DFT results

r2SCAN+D3(BJ) run on 4Hb-TaSe2 (space group P63/mmc), -2.4% uniaxial strain along [11-20], other dimensions held finished: mean distance to the nearest neighbour = 2.578 Å, shortest distance from Se to its first shell of neighbours = 2.578 Å, longest distance from Se to its first shell of neighbours = 2.597 Å
DFT-HSE06 run on Li2Al2SiS6 (space group Cc, No. 9), in the unit cell of Li2Ga2SiS6 finished: mean distance to the nearest neighbour = 2.238 Å, mean distance from the Al site to its 4 nearest neighbours = 2.284 Å